Relaxed structures from a DFT study of a Si vacancy near the interface of SiO2 on 4H-SiC(1-100)

They can include metastable forms and reference structures, such as a clean host or a free molecule. Learned potentials proposed many of the starting structures, and made any amorphous part.

A periodic cell (C160H8O138Si223), relaxed in HSE06:
529
Lattice="12.3112 10.0772 0 -12.3112 10.0772 0 -0.1149 0.7693 25.09" pbc="T T T"
Si -4.677 5.163 0.19
Si 4.533 5.275 0.179
C -4.539 7.069 0.207
C 7.772 7.071 0.211
C -7.69 7.193 0.157
C 4.619 7.19 0.162
H -9.256 10.037 0.187
H 3.051 10.025 0.184
Si -4.682 15.242 0.194
Si 4.54 15.356 0.172
C 1.504 17.265 0.247
Si 1.489 5.295 0.334
C 1.503 7.184 0.258
Si 1.492 15.374 0.322
Si -1.551 5.145 0.367
C -1.562 7.036 0.374
Si -1.555 15.224 0.362
C -1.561 17.116 0.371
Si 3.038 2.788 1.136
C -3.149 4.541 1.14
Si -9.237 7.766 1.131
Si -6.133 7.771 1.061
Si 3.072 7.761 1.142
Si 6.176 7.768 1.067
Si 6.11 12.768 1.147
Si 3.04 12.863 1.122
C -3.152 14.62 1.14
C -6.23 14.654 1.063
C 6.086 14.653 1.056
Si -3.113 2.697 1.241
Si -0.003 2.652 1.177
C -0.001 4.537 1.193
C 3.046 4.679 1.2
Si -3.088 7.756 1.208
Si -0.022 7.76 1.192
Si 9.224 7.757 1.209
C -9.251 9.634 1.208
C -0.067 9.639 1.208
C 3.057 9.629 1.208
C -6.131 9.655 1.176
C -3.11 9.653 1.197
C 6.181 9.653 1.174
C 9.206 9.653 1.195
Si -0.006 12.727 1.167
Si -6.205 12.77 1.155
Si -3.118 12.775 1.242
C 0 14.614 1.18
C 3.05 14.757 1.184
Si -0.019 17.84 1.185
C -0.062 19.718 1.208
C 1.542 2.09 2.047
Si -7.704 10.284 2.036
Si 1.512 10.271 2.048
Si 4.606 10.28 2.03
C -7.75 12.182 2.021
C 1.543 12.164 2.03
C 4.563 12.18 2.007
C -1.556 2.082 2.087
Si -10.796 10.275 2.051
Si -4.636 10.269 2.105
Si -1.579 10.264 2.108
Si 7.678 10.267 2.1
Si 10.737 10.265 2.106
C -4.669 12.166 2.083
C -1.558 12.159 2.081
C 7.646 12.163 2.079
Si -6.185 5.22 2.875
Si -3.119 5.214 2.922
Si 6.12 5.219 2.886
C -6.147 7.119 2.858
C 3.069 7.14 2.931
C 6.162 7.118 2.868
Si -3.122 15.291 2.923
Si -0.014 15.28 2.949
Si 3.066 15.332 2.942
C -0.01 17.181 2.945
C 3.076 17.22 2.916
Si -0.017 5.203 2.961
Si 3.059 5.253 2.963
C -3.092 7.11 2.957
C -0.017 7.103 2.951
C -3.092 17.187 2.959
Si -1.557 2.707 3.845
Si 1.528 2.711 3.829
C -4.654 4.597 3.806
C -1.573 4.594 3.825
C 4.599 4.605 3.822
Si -4.635 7.74 3.817
Si -1.554 7.734 3.843
Si 1.524 7.748 3.829
Si 7.678 7.737 3.823
Si -7.688 7.758 3.784
Si 4.618 7.754 3.795
C -10.793 9.64 3.828
C -7.699 9.647 3.816
C 1.512 9.636 3.825
C 4.608 9.643 3.81
Si -7.727 12.792 3.814
Si -4.65 12.788 3.842
Si -1.559 12.782 3.839
Si 1.53 12.785 3.809
Si 4.585 12.79 3.796
Si 7.665 12.786 3.835
C -4.657 14.677 3.812
C -1.572 14.671 3.816
C 1.534 14.675 3.827
C 4.604 14.682 3.804
Si -1.549 17.811 3.836
Si 1.537 17.829 3.813
C 1.524 4.599 3.854
C -4.632 9.628 3.859
C -1.567 9.623 3.863
C 7.681 9.626 3.855
C 10.751 9.623 3.861
Si -0.015 0.191 4.721
C -0.017 2.085 4.72
Si -9.245 10.268 4.707
Si -6.173 10.273 4.723
Si -3.098 10.265 4.744
Si -0.02 10.262 4.722
Si 3.059 10.264 4.698
Si 6.134 10.268 4.709
Si 9.217 10.261 4.735
C -9.252 12.163 4.717
C -6.187 12.167 4.711
C -3.102 12.163 4.725
C -0.013 12.158 4.699
C 3.059 12.161 4.694
C 6.125 12.162 4.693
C 9.213 12.158 4.725
Si -4.638 5.231 5.588
Si -1.566 5.228 5.602
Si 1.516 5.228 5.627
Si 4.603 5.232 5.602
C -7.688 7.131 5.571
C -4.63 7.123 5.593
C -1.559 7.119 5.615
C 1.518 7.122 5.61
C 4.613 7.129 5.586
C 7.684 7.122 5.606
Si -4.643 15.306 5.597
Si -1.559 15.303 5.591
Si 1.537 15.307 5.591
Si 4.612 15.311 5.578
C -1.545 17.196 5.609
C 1.547 17.202 5.588
Si -3.092 2.707 6.497
Si -0.024 2.706 6.494
C -3.096 4.596 6.486
C -0.037 4.595 6.503
C 3.063 4.6 6.509
Si -0.026 7.743 6.504
Si 3.064 7.745 6.482
Si -9.223 7.751 6.474
Si -6.158 7.757 6.479
Si -3.097 7.752 6.496
Si 6.149 7.751 6.488
C -9.243 9.639 6.487
C -6.163 9.646 6.495
C -3.093 9.642 6.514
C -0.023 9.631 6.496
C 3.056 9.634 6.475
C 6.138 9.638 6.478
C 9.223 9.632 6.505
Si -9.252 12.789 6.49
Si -6.173 12.797 6.482
Si -3.094 12.792 6.498
Si -0.016 12.784 6.464
Si 3.059 12.788 6.461
Si 6.136 12.789 6.458
C -6.177 14.684 6.49
C -3.096 14.682 6.485
C -0.008 14.673 6.453
C 3.077 14.68 6.482
C 6.137 14.676 6.467
Si -3.083 17.823 6.492
Si 0.009 17.826 6.461
C -0.012 19.712 6.493
Si 4.595 10.268 7.348
C 1.513 12.158 7.34
C 4.601 12.163 7.323
C -1.552 2.077 7.408
C 1.509 2.082 7.369
Si -10.786 10.269 7.373
Si -7.702 10.275 7.371
Si -4.628 10.288 7.394
Si -1.551 10.272 7.396
Si 1.514 10.263 7.367
Si 7.674 10.273 7.359
Si 10.763 10.257 7.386
C -7.706 12.169 7.356
C -4.636 12.189 7.384
C -1.541 12.17 7.374
C 7.673 12.162 7.354
C -6.144 7.126 8.248
Si 0.006 15.299 8.216
Si 6.144 15.307 8.236
C 0.029 17.196 8.228
Si -3.098 5.229 8.265
Si -0.051 5.221 8.285
Si 3.062 5.227 8.296
C -3.098 7.125 8.27
C -0.043 7.116 8.286
C 3.059 7.121 8.264
C 6.165 7.133 8.269
Si -6.166 15.32 8.271
Si -3.088 15.306 8.269
Si 3.09 15.307 8.266
C -3.06 17.202 8.293
C 3.102 17.204 8.262
Si 1.498 2.697 9.14
C -4.64 4.588 9.106
Si 1.506 7.742 9.147
Si 4.614 7.744 9.126
Si -7.656 7.752 9.147
C -7.689 9.64 9.141
C 1.504 9.63 9.146
C 4.594 9.626 9.111
C 7.668 9.644 9.12
Si -7.695 12.804 9.116
Si 1.505 12.776 9.104
Si 4.605 12.79 9.076
Si 7.672 12.771 9.129
C -1.511 14.705 9.117
C 1.526 14.669 9.112
Si -1.495 17.806 9.074
Si 1.56 17.828 9.125
Si -1.559 2.692 9.199
C -1.589 4.588 9.212
C 1.486 4.586 9.152
C 4.618 4.613 9.189
Si -4.624 7.769 9.162
Si -1.584 7.755 9.183
Si 7.705 7.778 9.167
C -10.791 9.632 9.153
C -1.552 9.645 9.176
C 10.773 9.592 9.175
C -4.621 9.659 9.164
Si -4.622 12.842 9.166
Si -1.54 12.8 9.152
C 4.631 14.681 9.167
C -4.636 14.751 9.167
C -9.247 12.137 9.935
C 3.064 12.131 9.9
Si -9.233 10.244 10.014
Si 3.057 10.233 9.999
Si 9.2 10.193 10.032
Si -6.159 10.318 10.025
Si 6.118 10.275 9.987
C 9.198 12.094 10.034
C -6.175 12.206 10.021
C -3.08 12.193 10.011
C 6.113 12.15 9.96
C -0.01 2.076 10.115
Si -3.082 10.319 10.056
Si -0.018 10.273 10.074
C 0.004 12.175 10.072
Si -0.016 20.335 10.066
O -1.277 17.117 10.694
Si -4.655 5.233 10.854
Si 1.461 5.226 10.919
C -7.611 7.134 10.934
C -4.624 7.146 10.946
C 1.488 7.122 10.923
C 4.626 7.131 10.894
Si -1.552 15.24 10.915
Si 1.522 15.301 10.875
C 1.559 17.195 10.907
Si -1.612 5.243 11.014
Si 4.658 5.245 11.002
C -1.62 7.149 10.985
C 7.764 7.309 11.022
Si 4.675 15.306 10.983
Si -4.55 15.385 10.993
Si -9.276 12.787 11.639
Si 3.039 12.787 11.595
C 3.015 4.599 11.743
Si 6.065 12.73 11.723
C -3.033 14.749 11.704
C 3.052 14.677 11.726
Si 0.006 17.793 11.713
C -3.196 4.524 11.791
Si 3.072 7.705 11.76
Si -0.057 7.768 11.801
Si 6.056 7.846 11.836
Si -6.11 7.859 11.845
C 9.115 9.425 11.801
C -9.229 9.581 11.794
C 3.053 9.578 11.779
C -3.088 9.742 11.847
C 6.08 9.704 11.754
C -6.144 9.752 11.795
Si 9.192 12.706 11.797
Si -6.205 12.864 11.792
Si -3.041 12.928 11.768
C -0.012 14.718 11.838
Si 3.146 17.79 11.766
C -0.072 19.627 11.835
Si -0.04 2.702 11.942
C -0.082 4.613 11.924
Si -3.139 7.858 11.877
C -0.025 9.635 11.877
Si -0.001 12.823 11.875
C 6.222 14.607 11.861
C -6.077 14.738 11.919
C 8.49 8.104 12.028
C 1.613 12.14 12.626
C -7.79 12.223 12.634
C 4.497 12.188 12.597
C -1.616 1.95 12.694
C 1.601 2.014 12.668
Si -10.766 10.18 12.673
Si 1.559 10.231 12.683
Si 7.57 10.235 12.748
Si -7.712 10.331 12.666
Si 4.55 10.3 12.651
Si -4.621 10.46 12.714
C 7.595 12.131 12.659
C -1.551 12.204 12.685
C -4.617 12.374 12.662
Si 10.681 10.13 12.785
Si -1.545 10.335 12.783
O -3.608 4.924 13.14
O -0.329 17.114 13.141
O 3.203 6.935 13.209
O 3.295 17.021 13.215
O -0.146 7.094 13.292
Si 2.899 5.351 13.441
O 6.1 7.508 13.426
Si 2.953 15.44 13.423
O -5.918 7.556 13.471
O -3.34 7.6 13.505
Si 7.166 14.5 13.521
Si -0.011 15.547 13.53
Si -0.001 5.499 13.599
H -1.702 2.295 13.735
H -1.602 12.607 13.705
Si -5.193 14.836 13.672
O -4.599 13.26 13.81
O 2.082 12.646 13.908
O 7.337 12.885 13.878
O -4.251 16.151 13.915
O 2.095 2.422 13.976
Si 7.624 7.711 14.111
H -7.702 9.859 14.066
H 4.611 9.851 14.054
Si 3.719 12.883 14.12
O 1.492 15.431 14.095
O 1.472 5.259 14.174
O 7.66 9.457 14.151
O -10.651 9.624 14.187
O 1.748 9.733 14.214
O -4.674 9.786 14.204
Si -8.591 12.868 14.176
Si -4.643 8.156 14.334
O 10.76 9.671 14.343
O 3.93 14.509 14.332
O 3.809 4.408 14.366
O -1.472 9.873 14.36
O -5.685 5.092 14.848
O -1.001 5.064 14.786
O -0.953 15.127 14.766
O -6.178 14.819 14.936
O -8.065 12.231 15.542
O 4.14 12.178 15.482
O 2.827 7.75 15.739
Si 1.783 9 15.655
O 2.747 17.779 15.748
Si 1.712 19.029 15.653
O 7.677 7.724 15.797
O -4.653 7.851 15.919
O 0.251 8.526 15.927
Si -1.108 9.421 15.878
Si -1.177 19.418 15.897
O 0.194 18.546 15.958
Si -1.043 4.651 16.349
Si -0.975 14.738 16.341
O -1.359 3.065 16.431
O -7.268 6.402 16.42
O -1.275 13.151 16.437
Si 6.078 15.236 16.364
Si -6.308 15.139 16.485
O 5.095 6.407 16.616
O -2.342 8.684 16.588
O -2.379 18.684 16.631
O -10.085 10.07 16.715
O 11.459 10.673 16.73
Si -8.361 7.5 16.828
O 2.287 10.091 16.754
O -0.768 10.68 16.812
Si 3.985 7.529 16.873
Si 4.181 12.916 16.922
O 5.478 13.85 16.937
Si -8.178 12.913 17.01
O 2.854 3.819 17.082
O 0.369 4.898 17.133
O -2.25 5.423 17.066
Si 8.423 8.276 17.13
O -7.749 9.006 17.092
O 4.622 9.025 17.14
O 2.959 13.948 17.134
O 0.46 14.997 17.087
O -4.824 15.186 17.057
O -2.159 15.501 17.105
Si -3.791 8.363 17.23
O -4.944 5.311 17.27
O -6.942 13.883 17.3
Si -0.685 1.998 17.443
Si -0.603 12.104 17.469
O 0.855 2.395 17.713
Si -8.802 10.112 17.716
Si 3.581 10.149 17.74
O 0.94 12.507 17.722
Si 1.448 3.899 17.838
Si 1.52 14.014 17.842
O 7.746 9.578 17.907
O 4.175 11.647 17.929
Si -3.55 15.55 17.933
Si -3.557 5.534 18.006
O -4.527 9.642 17.956
O -8.247 11.608 17.967
O 3.176 7.141 18.229
O 3.246 17.131 18.22
O -3.632 7.147 18.327
O -3.765 17.143 18.253
O -1.346 2.099 18.906
O -1.274 12.216 18.925
O -3.483 4.354 19.133
O -3.499 14.419 19.115
O -9.214 9.539 19.173
O 3.169 9.618 19.216
O 1.742 4.314 19.37
Si 7.983 10.16 19.436
O 1.755 14.439 19.38
Si -4.313 10.199 19.497
Si -9.012 7.973 19.555
Si 3.295 8.034 19.573
O 9.549 9.746 19.608
O -2.744 9.785 19.64
O 7.858 11.833 19.734
O -4.452 11.852 19.789
O -7.528 7.773 20.151
O 4.773 7.757 20.154
Si -3.789 13.325 20.3
Si 8.506 13.302 20.288
O -0.638 8.166 20.386
O 6.973 9.294 20.424
O -0.641 18.228 20.369
Si -1.083 2.148 20.506
O 2.054 7.633 20.495
O -5.325 9.3 20.451
Si -1.052 12.246 20.527
O 2.058 17.632 20.471
Si -1.679 19.439 20.736
Si -1.663 9.382 20.765
Si 1.16 4.33 20.877
Si 1.175 14.421 20.886
O 0.136 3.083 20.996
O 11.489 10.713 21.025
O 0.178 13.159 21.025
O -2.458 2.778 21.07
O 0.373 5.742 21.075
Si 0.591 7.349 21.097
Si -6.227 8.061 21.059
Si 6.079 8.06 21.051
O -0.809 10.732 21.057
O -2.431 12.886 21.069
O 0.351 15.809 21.102
Si 0.585 17.413 21.088
O -5.408 6.667 21.244
O 6.902 6.673 21.25
O 7.75 14.248 21.42
O -4.546 14.262 21.431
O 2.417 14.228 21.947
O 2.386 4.13 21.957
O -2.656 8.979 21.966
O 9.653 8.977 21.955
Si -4.533 5.635 22.155
Si -4.533 15.724 22.163
O -3.098 6.424 22.346
O -3.097 16.508 22.356
O -6.831 8.354 22.521
O 5.478 8.363 22.516
O 0.619 7.892 22.606
O 0.626 17.99 22.584
Si -2.954 7.882 23.077
O -9.37 8.982 23.132
O 2.938 8.977 23.141
Si -2.955 17.968 23.077
Si 2.726 4.505 23.499
Si 2.743 14.591 23.492
Si -7.831 8.937 23.62
Si 4.479 8.935 23.621
O -4.998 5.462 23.716
Si 1.41 8.792 23.665
O -11.538 10.311 23.702
O 0.767 10.301 23.705
O -5.005 15.547 23.721
Si 1.413 18.878 23.655
O 4.079 5.415 23.763
O -7.332 10.497 23.756
O 4.977 10.495 23.759
O 4.095 15.498 23.754
O 1.453 5.422 23.928
O -4.321 8.234 23.923
O 7.99 8.24 23.928
O -1.814 10.947 23.916
O -4.657 10.979 23.883
O 7.659 10.979 23.881
O 10.504 10.95 23.914
O 1.464 15.505 23.915
H -1.613 5.497 24.047
H -1.622 15.577 24.041
O -1.68 8.105 24.059
O -1.679 18.191 24.057
Si -0.32 1.043 24.583
O 2.856 3.266 24.581
Si -0.325 11.115 24.582
Si -6.13 11.197 24.574
Si 6.184 11.193 24.571
Si -3.236 11.285 24.623
Si 9.081 11.286 24.62
O 2.864 13.346 24.567
O -0.084 2.659 24.789
O -0.088 12.731 24.781
O -6.346 12.803 24.768
O 5.972 12.8 24.762
O -3.226 12.905 24.833
O 9.093 12.905 24.833
